Calculated properties

| Formula | Method | Remark | Result |
|---|---|---|---|
| monoclinic tantalum triselenide (001) on top of cubic PrPt2(111) | r²SCAN+rVV10 | - | work per unit area to separate the interface into two free surfaces 1.93 J m⁻²; d_min (film–substrate) 2.40 Å; V_CPD 1.58 eV |
| film of nickel monoaluminide (110) on magnesium aluminate (001) | r²SCAN+rVV10 | this method failed a lab check: a work of adhesion's change between two substrates | reversible work per unit area to separate the interface into two free surfaces 0.590 J m⁻²; metal–substrate work of adhesion Wa (not exceeding 2σ_metal) 0.586 J m⁻²; wetting angle 135 ° |